{"compound": "monoclinic Pt-Cu-Au compound Pt2Cu3Au3", "space_group": "#10", "system": "53% unlike-species pairs, P2/m ordering", "method": "TM", "remark": "doubtful: it includes the strain energy of another functional's geometry", "energy relative to the P2/m ordering with 67% unlike pairs [meV atom⁻¹]": 49.02}
{"compound": "monoclinic PtSeS", "space_group": "#6", "system": "50% unlike-species pairs, Pm ordering", "method": "r2SCAN+D3(BJ)", "energy relative to the P2/m ordering with 67% unlike pairs [meV atom⁻¹]": 4.674}